DFT results

When Sr2Mg4Ga3Al in P-4m2 is calculated with r2SCAN, the states at the Fermi level is 0.48 per eV per atom.

When Ce<sub>3</sub>K<sub>3</sub>GeS<sub>8</sub> in R-3m is calculated with r2SCAN+rVV10, the states at the Fermi level is 0.92 per eV per atom.

We ran r2SCAN on Zr<sub>6</sub>C<sub>3</sub>ON<sub>2</sub> in C2/m and found that its states at the Fermi level is 0.25 per eV per atom.

We ran r2SCAN on Zr3Ni2AuZn3 in P-62m and found that its states at the Fermi level is 0.57 per eV per atom.

We ran r2SCAN on MnScB<sub>4</sub> in P6/mmm and found that its states at the Fermi level is 0.27 per eV per atom.

When Mg4Au5Al in P4/mmm is calculated with r2SCAN, the states at the Fermi level is 0.25 per eV per atom.

When Al<sub>2</sub>BaGeSi in P3m1 is calculated with r2SCAN, the states at the Fermi level is 0.092 per eV per atom.

We ran r2SCAN on AlCu<sub>2</sub>Sr in P6<sub>3</sub>/mmc and found that its states at the Fermi level is 0.42 per eV per atom.

When TiCu5Au6 in Immm is calculated with r2SCAN, the states at the Fermi level is 0.40 per eV per atom.

When Ga<sub>5</sub>Cu<sub>6</sub>Ca<sub>3</sub> in Immm is calculated with r2SCAN, the states at the Fermi level is 0.37 per eV per atom.

When GaCr4S8 in F-43m is calculated with r2SCAN, the states at the Fermi level is 0.72 per eV per atom.

When LaPd4Si2 in P42/mnm is calculated with r2SCAN, the states at the Fermi level is 0.50 per eV per atom.

We ran r2SCAN on La2Rh4As3P in P-4m2 and found that its states at the Fermi level is 0.54 per eV per atom.

We ran r2SCAN on ZnZr<sub>4</sub>O<sub>2</sub> in Cmcm and found that its states at the Fermi level is 0.40 per eV per atom.

When Au<sub>2</sub>Pt<sub>4</sub>Si<sub>7</sub> in C2/m is calculated with r2SCAN, the states at the Fermi level is 0.16 per eV per atom.

When Co<sub>5</sub>LaP<sub>3</sub> in Cmcm is calculated with r2SCAN, the states at the Fermi level is 0.43 per eV per atom.

When Zr4GaAlC2 in P-6m2 is calculated with r2SCAN, the states at the Fermi level is 0.30 per eV per atom.

We ran r2SCAN on Ga<sub>2</sub>AgCa<sub>2</sub> in P4/mbm and found that its states at the Fermi level is 0.43 per eV per atom.

We ran r2SCAN on Ta2ZnAl3 in P63/mmc and found that its states at the Fermi level is 0.30 per eV per atom.

We ran r2SCAN on Pt<sub>5</sub>Pd<sub>2</sub>Mg in I4/mmm and found that its states at the Fermi level is 0.85 per eV per atom.

When Cr3Ni2Rh3 in Immm is calculated with r2SCAN, the states at the Fermi level is 0.92 per eV per atom.

When MnRhPd14 in Amm2 is calculated with r2SCAN, the states at the Fermi level is 1.06 per eV per atom.

We ran r2SCAN on Al<sub>3</sub>WZr<sub>2</sub> in R-3m and found that its states at the Fermi level is 0.68 per eV per atom.

We ran r2SCAN on La2Ru7B8 in P42/m and found that its states at the Fermi level is 0.11 per eV per atom.